Computed values

Q: What does r2SCAN give for Al3SiCN3 [P3m1]?
A: The net spin moment is 0.00 μB/atom.